DFT results

Calculations on CsKGaCl5 (space group Imm2) with r²SCAN (remark: doubtful: the cell and its end members may not have kept one structure) yield an excess enthalpy over a mechanical mixture of I4mm Cs2GaCl5 and I4mm K2GaCl5 of 9.026 meV atom⁻¹. With r²SCAN, we obtain for Au2CuAsSe4 (space group I-42m) a formation energy of 0.00 eV atom⁻¹.